Simulation summary

crystal  space group  case  functional  remark  result
NaScTi2O6  R3  -  SevenNet-l3i5+D3(BJ) (machine-learned potential)  -  polycrystalline shear modulus in the Voigt-Reuss-Hill approximation 51.67 GPa; E_Hill 137.6 GPa; C11 263.2 GPa; C12 124.6 GPa; C13 73.77 GPa; C33 189.0 GPa
hexagonal YAuO2  P63/mmc, #194  +1% biaxial strain in the (0001) plane, other dimensions held  GLLB-SC  -  calculated minimum vertical band gap 4.857 eV
CoPt2Cu2  P-3m1  +2.4% uniaxial strain along [0001], other dimensions held  DFT-PBEsol  doubtful  magneto-crystalline anisotropy energy per atom (positive values indicate an easy axis) 0.017 meV atom⁻¹; magnetocrystalline anisotropy energy per unit volume (positive values favor an easy axis) 0.201 MJ/m³
tetragonal LaPtCuIn2  P4/nmm, #129  -  PET-OMat-S (machine-learned potential)  -  ΔE_f -0.55 eV per atom
trigonal TiV5  P-3m1, #164  -  PET-OMat-S (machine-learned potential)  without LO-TO splitting  highest optical phonon frequency at Γ 259 cm^-1
tetragonal SrAl2SnO6  P4/mmm, #123  -  mBEEF  -  density of states within about 0.2 eV of the Fermi energy 0.151 states/eV per atom
Tl2TeCl4Br2  I4/mmm  -  DFT-PBEsol  -  softest optical mode frequency at q = 0 (negative if unstable) -51.78 cm^-1; ⟨ε_∞⟩ 4.973; directionally averaged long-wavelength refractive index 2.230
rhombohedral BSiSbN4  R3, #146  -  DFT-PBEsol  -  directionally averaged hole effective mass (harmonic mean) 1.500 m_0